Calculated properties

(100) BaNiC surface (space group Pnma, No. 62) / r2SCAN / surface energy 0.47 J/m²
(0001) SrHfS<sub>2</sub> surface (space group P6<sub>3</sub>/mmc, No. 194) / r2SCAN / surface energy 1.00 J/m²
(20-21) AlB2-type YB<sub>2</sub> surface / PBE / surface energy 2.02 J/m²
(211) Ba<sub>3</sub>InN surface (space group Pm-3m, No. 221) / PBE / surface energy 0.25 J/m²